## Ba2AgSb (Fm-3m)
DFT-LDA results
remark: doubtful: the gap is so narrow that the bands may be crossed or inverted
calculated band gap E_g: 0.1 eV

## InGa2Al3N6 (Pm)
HSE06@PBE results
calculated band gap E_g: 3.1 eV